First-principles data

We ran PBEsol on intergranular diffusion of O along the Σ5 (001) twist grain boundary of fcc Cu (remark: the same calculation in r2SCAN missed its lab check) and found that its energy of the substitutional O above the most stable state of O there is 0.41 eV and its energy of the interstitial O above the most stable state of O there is 0.00 eV.